Ag [Fm-3m] | DFT (PBEsol) | DOS near EF (about ±0.4 eV) 0.280 states/eV per atom | direction-averaged ωp 9.207 eV | ρ × λ (directional average) 8.364 10⁻¹⁶ Ω m²; vs observed: plasma energy = 9 eV
(11-20) 9R lithium metal surface, 7.7 Å film | r2SCAN meta-GGA | DOS near EF (about ±0.4 eV) 0.468 states/eV per atom